First-principles data

- low quartz (silicon(IV) oxide), As substituting for Si neighboring B substituting for Si, charge +1, spin 1/2, about C1 symmetry, nucleus: As with 4 O at 1.66 to 1.68 Å, part of the defect, 3.92 Å from the atom with the most spin: hybrid DFT (HSE06) (remark: HSE06, which gave the structure, may spread the hole too far; the isotropic part lacks core polarization; in a test radical the isotropic part was over 25% off the all-electron value) principal HFCC A(⁷⁵As), smallest in magnitude -7.89 MHz, intermediate-magnitude principal value of the ⁷⁵As hyperfine tensor -7.95 MHz, ⁷⁵As A-tensor principal value A3 (ordered by increasing magnitude) -8.12 MHz
- 2H-aluminium nitride, As substituting for Al, charge -1, spin 1/2, about Cs symmetry, nucleus: As with 2 N at 1.95 Å, part of the defect and with the most spin: hybrid DFT (HSE06) (remark: this charge is never the stable one; the isotropic part lacks core polarization; in a test radical the isotropic part was over 25% off the all-electron value) principal HFCC A(⁷⁵As), smallest in magnitude -47.2 MHz, intermediate-magnitude principal value of the ⁷⁵As hyperfine tensor -59.1 MHz, ⁷⁵As A-tensor principal value A3 (ordered by increasing magnitude) 551 MHz
- ZB gallium monoarsenide, N substituting for As neighboring a Ga-site vacancy, charge -1, spin 1, about Cs symmetry, nucleus: As with 4 Ga at 2.45 to 2.49 Å, 4.09 Å from the atom with the most spin, mean of 2 alike: hybrid DFT (HSE06) (remark: the isotropic part lacks core polarization; in a test radical the isotropic part was over 25% off the all-electron value) principal HFCC A(⁷⁵As), smallest in magnitude 7.37 MHz, intermediate-magnitude principal value of the ⁷⁵As hyperfine tensor 7.97 MHz, ⁷⁵As A-tensor principal value A3 (ordered by increasing magnitude) 31.3 MHz
- elemental silicon-I, As–vacancy pair, charge 0, spin 1/2, about Cs symmetry, nucleus: As with 3 Si at 2.40 to 2.41 Å, part of the defect, 3.75 Å from the atom with the most spin: hybrid DFT (HSE06) (remark: the isotropic part lacks core polarization; in a test radical the isotropic part was over 25% off the all-electron value) principal HFCC A(⁷⁵As), smallest in magnitude 49.9 MHz, intermediate-magnitude principal value of the ⁷⁵As hyperfine tensor 51.1 MHz, ⁷⁵As A-tensor principal value A3 (ordered by increasing magnitude) 54.8 MHz